Simulation summary

Formula & Space group & Case & Functional & Result \\
\hline
ScNiSb & F-43m & on the lattice of YNiSb & PBEsol & magnetic moment 0.00 μB per atom \\
K2Te & Fm-3m & +2.25% shear strain between [001] and [110] & LDA & electron effective mass 0.28 m0 \\